Calculations on GaPdEu in Pnma with PBE yield a net magnetization of 0.00 μB per atom.
Calculations on Mn₂CdO₃ in Cc with r2SCAN+U yield a volume per atom of 14.3 Å³/atom.